Computed values

- Na₄PtO₄ (I4/m): hybrid DFT (HSE06) (remark: doubtful: a missing or small moment may come from starting with too little spin, or none) calculated band gap 0.79 eV
- Ir₃Pt (R3̄m), (112̄0) surface plane, film thickness 8.2 Å: HSE03 work function 5.03 eV
- ZrPtGa (P-62m): mTASK calculated band gap 0.00 eV
- In2Ga2AsSb3 (Amm2), neutral In-on-As antisite, 32-atom cell, from the pure elements: r2SCAN+SOC (remark: doubtful: it includes the strain energy of another functional's geometry) formation energy 1.39 eV